Simulation summary

PBEsol gives chalcopyrite MgGeP2 (element: Mg) a mean shielding of ²⁵Mg of 467.1 ppm and a spread of ²⁵Mg's shielding between its sites of 0 ppm.